Calculated properties

carbon diselenide (CSe2) (I-42d) | HSE06 with spin-orbit coupling | calculated band gap: 1.29 eV
stibiocolumbite (NbSbO4) | HSE06 | calculated band gap: 3.68 eV [observed: band gap 3.12 eV (powder)]
KMnCrO4F (Pna21) | HSE06 | calculated band gap: 1.86 eV
NaCl-type sodium hydride | HSE06 | calculated band gap: 4.87 eV
Li2Mg7H8Te4 (I-4) | r2SCAN | calculated band gap: 2.69 eV
CoAlO3 (R3c) | HSE06 | calculated band gap: 3.89 eV
CsLaCd2Te2S2 (R-3m) | G0W0 with spin-orbit coupling | calculated band gap: 2.58 eV
Y2TaReB8 (Pmc21) | HSE06 | calculated band gap: 0.18 eV